According to DFT (r2SCAN), an Ir dopant on a Si site (Ir_{Si}) in alpha-quartz SiO2 (space group P3221) (ground-state structure at each charge state q) (remark: the supercell may bias an open shell's anisotropy; not checked against measurements) has a P_min (q = 0), lowest principal value of the elastic dipole tensor Pij (P > 0 for expansion) of 1.6 eV, an intermediate eigenvalue of the elastic dipole tensor in charge state 0 (positive for lattice expansion) of 8.0 eV and a P1 in the 0 charge state (elastic dipole principal values ordered P1 ≥ P2 ≥ P3, positive for dilatation of the crystal) of 17.2 eV.
At the HSE06 band edges on the r²SCAN+rVV10 line-up level, a metal-ferroelectric-metal stack of (111)-oriented Pca2_1 HfO2 and N-terminated VN(111) at zero bias (6-cation-layer film, NaCl-type VN coherently strained to it, single domain, atomically abrupt interfaces, cubic fluorite as the polarization reference) (remark: this method missed its lab check; the electrode is strained by up to 7.3%; an electrode reconstructed; sensitive to the k-mesh; sensitive to spin) shows an n-type Schottky barrier with polarisation pointing away from the interface of 2.05 eV, a conduction-band offset from the electrode Fermi level (P toward the interface) of 2.25 eV, a depth of the valence-band maximum below the electrode Fermi level (P away from the interface) of 4.08 eV and a hole Schottky barrier height with polarization pointing toward the interface of 3.88 eV.
According to rev-vdW-DF2, HCOOH* → HCOO* + H* on Rh(211) (remark: this method missed its lab check) has an activation energy from the adsorbed reactant of 0.37 eV and a transition-state energy relative to the gas-phase reactant of -0.63 eV.
According to DD-PBE0, an O vacancy in amorphous InGaZnO4 of low density (4.75 g/cm³) (168-atom sample no. 4) (remark: a learned potential made the glass; not checked against measurements; corrected for the glass's own relaxation) has an EC − ε(+2/0) with each charge state at its lowest-energy site of 0.69 eV.
At the transition-state theory with Eckart tunneling on ωB97M-V//ωB97X-D3(BJ) level, the gas-phase addition MoO2Cl2 + Si2H6 → MoO(SiH3O)(SiH3)Cl2 (remark: not checked against measurements; may be far slower at low pressure) shows a base-10 logarithm of the high-pressure-limit probability of reaction per collision at 100 °C of -23.4, a base-10 logarithm of the high-pressure-limit probability of reaction per collision at 200 °C of -19.6, a base-10 logarithm of the high-pressure-limit probability of reaction per collision at 300 °C of -17.2 and a base-10 logarithm of the high-pressure-limit probability of reaction per collision at 400 °C of -15.4.
At the ωB97M-V//ωB97X-D3(BJ) level, gaseous Co(iPr-amd)⁻ (anion of: (N,N'-diisopropylacetamidinato)cobalt) (remark: a ground state's spin is unsure) shows a multiplicity of the electronic ground state of 4.
At the PBEsol (partly with r²SCAN force constants) + T-matrix and Boltzmann transport level, a Ge dopant on an In site (Ge_{In}) in bixbyite In2O3 (In site with S6 symmetry, charge state +1, free-carrier scattering neglected, defect concentration 1 × 10²⁰ cm⁻³) (remark: the same calculation in r2SCAN missed its lab check on dopants that give free carriers; the defect's scattering is probably a little low) shows a lattice thermal conductivity reduction at 300 K of 4.6 % and a thermal resistivity increment ΔW (300 K) of 3.8 m K/kW.
At the CCSD(T)//ωB97X-D3(BJ) level, ScCl3 + AlI3 → ScCl2I + AlClI2 (gas-phase ligand exchange) (remark: not checked against measurements) shows an enthalpy change from reactants to products at 298 K of 0.9 kJ mol⁻¹.